compound & symmetry & system & theory & result \\
\hline
Ag1 Cu1 Y1 & I4mm, tetragonal & - & HSE & density of states within about 0.2 eV of the Fermi level 0.337 states/eV per atom; mean Fermi velocity 6.490 10⁵ m/s; shear modulus (Hill average) 30.80 GPa; Young's modulus (Hill average) 81.41 GPa; elastic constant C11 99.96 GPa; elastic constant C12 55.79 GPa \\
Al1 In2 P3 & P-3m1, trigonal & -2% biaxial strain in the (0001) plane & LDA & density of states within about 0.2 eV of the Fermi level 0.502 states/eV per atom \\
As1 Sc2 Te1 & P63/mmc, hexagonal & -3% biaxial strain in the (0001) plane & GGA-PBEsol & density of states within about 0.2 eV of the Fermi level 0.503 states/eV per atom; energy relative to the unstrained cell 17.00 meV/atom; mean in-plane stress, positive in tension -4.299 GPa \\
Hf2TiCN2 & Imm2 & - & r²SCAN & density of states within about 0.2 eV of the Fermi level 0.307 states/eV per atom; Drude plasma energy (mean over directions) 6.209 eV; resistivity times mean free path, ρλ (mean over directions) 9.759 10⁻¹⁶ Ω m² \\